Calculations on the neutral Vac(F) defect in hexagonal H4NF in P63mc (36 atoms/cell) with r²SCAN yield a mean outward shift of the defect site's first shell of neighbours of 0.035 Å and a largest shift of a host atom of 0.043 Å.
With GGA-PBEsol, we obtain for the neutral Vac(N) defect (site 3 of 3) in trigonal YSc5N6 in P-3m1 (36 atoms/cell) a mean outward shift of the defect site's first shell of neighbours of 0.113 Å and a largest shift of a host atom of 0.114 Å.
With PBE+D3(BJ), we obtain for the neutral S(Te) defect (site 4 of 5) in triclinic Sb4STe5 in P1 (30 atoms/cell) a mean outward shift of the defect site's first shell of neighbours of -0.093 Å and a largest shift of a host atom of 0.140 Å.
With rev-vdW-DF2, we obtain for a neutral Te vacancy (site 1 of 4) in hexagonal GeSb4Te7 in P-3m1 (36-atom cell) a mean outward shift of the defect site's first shell of neighbours of -0.163 Å and a largest shift of a host atom of 0.177 Å.
With GGA-PBEsol, we obtain for the neutral Vac(Ga) defect (next to 1 C and 3 O) in trigonal Ga2CO in P3m1 (36 atoms/cell) a mean outward shift of the defect site's first shell of neighbours of 0.495 Å and a largest shift of a host atom of 0.962 Å.
Calculations on the neutral Ga(Al) defect (site 2 of 3) in rhombohedral GaAl3O6 in R3 (40 atoms/cell) with GGA-PBE yield a mean outward shift of the defect site's first shell of neighbours of 0.058 Å and a largest shift of a host atom of 0.074 Å.
With GGA-PBE, we obtain for the neutral Vac(Si) defect in α-quartz SiO2 (27 atoms/cell) a mean outward shift of the defect site's first shell of neighbours of -0.083 Å and a largest shift of a host atom of 0.461 Å.
Calculations on the neutral Vac(Al) defect (next to 1 Al and 3 S) in hexagonal Al2SeS in P-6m2 (biaxially strained by +1.5% in the (0001) plane (ordered-cell indices), supercell of 32 atoms) with PBE+D3(BJ) yield a mean outward shift of the defect site's first shell of neighbours of -0.432 Å and a largest shift of a host atom of 0.924 Å.
With PBE+D3(BJ), we obtain for the neutral Nb(Mo) defect (site 3 of 3) in orthorhombic NbMo3S8 in Pmm2 (24 atoms/cell) a mean outward shift of the defect site's first shell of neighbours of 0.030 Å and a largest shift of a host atom of 0.033 Å.
With GGA-PBEsol, we obtain for a neutral Sn vacancy in stannite Cu2CdSnSe4 in I-42m (32-atom cell) a mean outward shift of the defect site's first shell of neighbours of -0.256 Å and a largest shift of a host atom of 0.256 Å.
With GGA-PBEsol, we obtain for the neutral Vac(W) defect in rhombohedral Li2SnWO6 in R3 (40 atoms/cell) a mean outward shift of the defect site's first shell of neighbours of 0.219 Å and a largest shift of a host atom of 0.381 Å.
With GGA-PBEsol, we obtain for the neutral Vac(As) defect in triclinic In2Al2P3As in P1 (biaxially strained by +0.5% in the (001) plane (ordered-cell indices), supercell of 32 atoms) a mean outward shift of the defect site's first shell of neighbours of -0.219 Å and a largest shift of a host atom of 0.675 Å.
With rev-vdW-DF2, we obtain for the neutral Vac(Cl) defect (next to 2 Ni) in orthorhombic NiSnO2Cl2 in Pmm2 (24 atoms/cell) a mean outward shift of the defect site's first shell of neighbours of 0.003 Å and a largest shift of a host atom of 0.185 Å.
With GGA-PBEsol, we obtain for a neutral Nb vacancy (5-fold site) in Zr2Nb3SiCN3 in Cm (30-atom cell) a mean outward shift of the defect site's first shell of neighbours of 0.057 Å and a largest shift of a host atom of 0.339 Å.
With r²SCAN, we obtain for a neutral Sb-on-Pt antisite in pyrite-type PtSb2 in Pa-3 (48-atom cell) a mean outward shift of the defect site's first shell of neighbours of 0.204 Å and a largest shift of a host atom of 0.206 Å.
Calculations on the neutral Vac(Se) defect (site 1 of 3) in trigonal Cu2SSe in P3m1 (36 atoms/cell) with GGA-PBE yield a mean outward shift of the defect site's first shell of neighbours of 0.108 Å and a largest shift of a host atom of 0.193 Å.
With GGA-PBEsol, we obtain for the neutral Vac(Si) defect (site 1 of 2) in trigonal Pd2Si in P31m (27 atoms/cell) a mean outward shift of the defect site's first shell of neighbours of 0.048 Å and a largest shift of a host atom of 0.235 Å.
Calculations on the neutral Ti(Co) defect (6-fold site) in cubic Ti4Co7Ge6 in Im-3m (34 atoms/cell) with DFT-LDA yield a mean outward shift of the defect site's first shell of neighbours of 0.075 Å and a largest shift of a host atom of 0.080 Å.
Calculations on the neutral Vac(Sn) defect in cubic ZrPdSn in F-43m (24 atoms/cell) with r²SCAN yield a mean outward shift of the defect site's first shell of neighbours of 0.030 Å and a largest shift of a host atom of 0.030 Å.
Calculations on the neutral Vac(Ti) defect in trigonal TiTaNbC3 in P3m1 (24 atoms/cell) with GGA-PBE yield a mean outward shift of the defect site's first shell of neighbours of 0.056 Å and a largest shift of a host atom of 0.080 Å.
With GGA-PBE, we obtain for the neutral Vac(Ge) defect (9-fold site) in orthorhombic Ta5Ge3 in Fmmm (32 atoms/cell) a mean outward shift of the defect site's first shell of neighbours of -0.096 Å and a largest shift of a host atom of 0.178 Å.
With GGA-PBE, we obtain for the neutral Ga(Al) defect in trigonal Ga3AlP4 in P3m1 (32 atoms/cell) a mean outward shift of the defect site's first shell of neighbours of 0.005 Å and a largest shift of a host atom of 0.009 Å.
With GGA-PBE, we obtain for a neutral Se-on-Te antisite in Mg3Cd3S3Te2Se in P31m (36-atom cell) a mean outward shift of the defect site's first shell of neighbours of -0.149 Å and a largest shift of a host atom of 0.154 Å.
Calculations on the neutral Vac(Ga) defect (site 2 of 5) in trigonal Ga5AlAs6 in P3m1 (36 atoms/cell) with GGA-PBE yield a mean outward shift of the defect site's first shell of neighbours of -0.251 Å and a largest shift of a host atom of 0.290 Å.